Computed values

## cubic Cu$_6$SnWSe$_8$ in #216
TPSSh results
theoretical lowest direct band-gap energy E$_{dir}$: 0.851 eV

## trigonal Hf$_3$ZrS$_5$Se$_3$ in #156
TM results
remark: doubtful: the gap is so narrow that the bands may be inverted
electron effective mass: 0.48 mₑ